First-principles data

Q: What does DFT (PBE) give for MnCoAs2 [No. 31] (P = 4 GPa)?
A: The volume is 13.4 Å³/atom.